DFT results

According to transition-state theory on r²SCAN+rVV10 with PBEsol's prefactor, a single Rh adatom at a B-type step on Rh(111) with 50% Al in the edge row, at every other site (remark: this method missed its lab check on barriers; the adatom is metastable, as it's lower once it enters or rearranges the surface; the slab's magnetism may be an artefact; the added element's arrangement is assumed; the prefactor is assumed, and may be tenfold off; only a scale, as the barrier is under 3 kT) has an exchange rate per path for step descent at 250 °C of 1.3e+11 s⁻¹ and an exchange rate per path for step descent at 400 °C of 2.4e+11 s⁻¹.
At the r²SCAN+rVV10 level, a parallel bilayer of H-MoTe2 midway between AbA BcB and AbA CaC stacking (under a vertical pressure of 0.5 GPa, sites lettered from the bottom, anions in capitals) (remark: not checked against measurements) shows a total energy (enthalpy under pressure) referenced to AbA BcB stacking of 22.86 meV per unit cell and a vertical separation between the closest atomic planes of neighboring layers of 3.617 angstrom.
According to r²SCAN ΔSCF on HSE06 geometries, an N atom (bonded to 1 H at 1.02 Å and 3 Si at 1.79 to 1.88 Å; bonded to the added H; 2.0 Å into the amorphous Si3N4 from the interface) at interstitial H (charge +1; 1.5 Å into the amorphous Si3N4 from the interface) in a stack of Si₃N₄/Si(001) interface (remark: atoms' shifts narrowly missed their lab check; one small model of the interface) has a N 1s core-level shift relative to the same atom in the defect-free structure of 2.83 eV.
At the rev-vdW-DF2//r²SCAN+rVV10 level, the reaction HF(g) → HF(surface, split or whole) on structurally rearranged OH-functionalized amorphous Al₂O₃ that has adsorbed 5.4 HF molecules per square nanometer (cell area 1.11 nm²) (remark: not checked against measurements; a rebuilt layer, which a real surface needn't reach; one patch of a glass that a learned potential made) shows a mean energy change of the reaction on going from zero to this coverage of -1.22 eV and a mean energy change of the reaction on going from 3.6 nm⁻² to this coverage of -0.96 eV.